Computed values

At the r2SCAN + spin-orbit coupling level, p-type conduction in Sn₂S₃ (P2₁/m, No. 11) (remark: The undoped crystal's own electrons and holes change the coefficient by 10 μV/K or more up to 10¹⁸ per cm³ at 600 K and up to 10¹⁹ at 900 K, and the second set's often at heavier doping and lower temperature too. Those values, of which some even have their sign reversed, hang on the gap, and on giving electrons and holes the same relaxation time. r2SCAN usually makes a gap too narrow. HSE06 gives these bands a gap of 0.95 eV) shows a thermopower at 900 K for a doping level of 1e+18 cm⁻³ of -24 uV/K.